Calculated properties

Within MS1, cubic LiTiRhGe (#216) (remark: doubtful) is found to have a mean electron mass of 0.87 electron masses.
Within TASK, Ac4N2Se3 (C2/m) is found to have a mean electron mass of 0.64 electron masses.
tetragonal ZnPb2HgS4 (#111) was studied in PBEsol+U, where its mean electron mass equals 0.30 electron masses.
orthorhombic CaMg2Se3 (#71) was studied in r²SCAN (remark: doubtful), where its mean electron mass equals 0.45 electron masses.
Within WC, tetragonal NaCaAsO4 (#82) is found to have a mean electron mass of 0.55 electron masses.
Within r²SCAN, monoclinic AgCuBi2S2Te2 (#5) is found to have a mean electron mass of 0.49 electron masses.
rhombohedral CsLaTe2 (#160) was studied in SCAN, where its mean electron mass equals 0.65 electron masses.
cubic Ti4Pt4SnSi3 (#215) was studied in LDA, where its mean electron mass equals 0.57 electron masses.